DFT results

When Al(CH3)3_ads + MoF5_ads → Al(CH3)3F_ads + MoF4_ads over Mo(110) is calculated with harmonic transition-state theory on RPBE//rev-vdW-DF2 (remark: only an estimate, as no saddle converged; further bonds break past the saddle), the log10 of the forward rate constant in s⁻¹ (200 °C, per site at unit coverages) is 3.9, the log10 of the forward rate constant in s⁻¹ (300 °C, per site at unit coverages) is 5.7, the log10 of the forward rate constant in s⁻¹ (400 °C, per site at unit coverages) is 7.0 and the log10 of the backward rate constant in s⁻¹ (300 °C, per site at unit coverages) is 1.2. When the reaction Ru(C2H5)Cp(CO)2* → RuCp(CO)2* + C2H5* on Ru(10-15) precovered with 8.9 NH per nm² (surface cell area 1.69 nm²) is calculated with harmonic transition-state theory on optB88-vdW//rev-vdW-DF2 (remark: the same calculation in rev-vdW-DF2 missed its lab check on clean surfaces' barriers; may be too fast, as any rise to the separated fragments isn't counted), the log10 of the forward rate constant in s⁻¹ (200 °C) is -4.3, the log10 of the forward rate constant in s⁻¹ (300 °C) is -1.3, the log10 of the forward rate constant in s⁻¹ (400 °C) is 0.8 and the log10 of the reaction probability per collision from the gas (300 °C, if the layer doesn't block it) is -7.9. When the Langmuir–Hinshelwood step Rh(CH2CHCH2)(CO)2* + O* → Rh(CH2CHCH)(CO)2* + OH* on the (211) surface of Rh precovered with 7.5 O per nm² (surface cell area 1.07 nm²) is calculated with harmonic transition-state theory on rev-vdW-DF2 (remark: this method missed its lab check on clean surfaces' barriers; the layer rearranges into a higher form than its reference, and a lower one may exist; may be too fast, as any rise to the separated fragments isn't counted), the log10 of the forward rate constant in s⁻¹ (200 °C, per site at unit coverages) is 2.5, the log10 of the forward rate constant in s⁻¹ (300 °C, per site at unit coverages) is 4.3 and the log10 of the forward rate constant in s⁻¹ (400 °C, per site at unit coverages) is 5.6. We ran harmonic transition-state theory on optB88-vdW//rev-vdW-DF2 on the elementary step *IrO → *Ir + *O on Ir(100) (remark: the same calculation in rev-vdW-DF2 missed its lab check on barriers; a much lower path may exist) and found that its log10 of the forward rate constant in s⁻¹ (200 °C) is -4.5, its log10 of the forward rate constant in s⁻¹ (300 °C) is -1.5, its log10 of the forward rate constant in s⁻¹ (400 °C) is 0.6 and its log10 of the backward rate constant in s⁻¹ (300 °C, per site at unit coverages) is 6.1.